N12 gives SrHOI (C2/m) a theoretical largest energy gap near the Fermi level of 3.912 eV and a theoretical occupied-unoccupied gap of 3.912 eV.
SOGGA11 predicts that As_In in chalcopyrite CuInS2 (I-42d) (1 in 8) (remark: doubtful: it includes the strain energy of another functional's geometry) has an energy of substitution of 2.45 eV.
SevenNet-0 (machine-learned potential) predicts that trigonal strontium yttrium sulfide (Sr2YS3) (P-3m1) has a bulk modulus B_0 of 54 GPa.
GGA-PBEsol gives Ge_Al (next to 6 Al and 6 Ta) in trigonal titanium tantalum aluminum carbide (TiTa5Al2C4) (P3m1) (1 in 8) an electronic DOS in a window of about ±0.4 eV centered on the Fermi energy of 0.291 states/eV per atom.
DD-RSH-CAM predicts that Rb substituting for Sr (6-fold site) in Sr3SiO5 (P4/ncc) (1 in 12) has a theoretical largest energy gap near the Fermi level of 4.177 eV, a theoretical occupied-unoccupied gap of 1.299 eV and a maximum spin magnetic moment on a single atom of 0.463 μB.
HSE06+D3(BJ) predicts that Ta_Mo (next to 5 S and 1 Se) in triclinic ordered MoVS3.5Se0.5 (P1) (1 in 4) has an electronic DOS in a window of about ±0.4 eV centered on the Fermi energy of 0.153 states/eV per atom, a spin polarisation of the electronic states near the Fermi level of -29.07 %, a total magnetization of the cell of 4.514 μB and a maximum spin magnetic moment on a single atom of 1.123 μB.
r²SCAN predicts that rhombohedral Ba-Ag-Zn compound BaAgZn2 (R-3m) has an electronic DOS in a window of about ±0.4 eV centered on the Fermi energy of 0.641 states/eV per atom.
r²SCAN predicts that the (100) surface of Pt3Si (Pnma) (11.0 Å film) has a theoretical band gap of 0.00 eV.
r²SCAN predicts that a (100)-oriented surface of orthorhombic copper indium telluride (CuInTe2) (Pmn2_1) (4.4 Å film) has a ⟨d_NN⟩ of 2.568 Å, a z_max − z_min of the slab's atomic positions of 2.759 Å and a shortest nearest-neighbor distance of 2.510 Å.
HSE gives Ge_As in tetragonal cesium strontium cadmium arsenide (Cs2SrCdAs2) (P-4m2) (1 in 16) a lattice constant a of 5.020 Å, a unit-cell edge length c of 8.650 Å, an average bond length at the dopant site (4 nearest neighbors) of 3.037 Å and a volumetric strain based on volume per atom of 0.431 %.
PET-OMAD-S (machine-learned potential) predicts that V_Pd^{×} in tetragonal Pt-Pd-Bi compound Pt4Pd4Bi (I4/mmm) (27-atom cell, from the pure elements) has a formation energy E_f of 0.97 eV.
HSE predicts that Pt_Ti in NiAs-type TiS (1 in 18) (remark: doubtful) has an energy of substitution of 3.52 eV.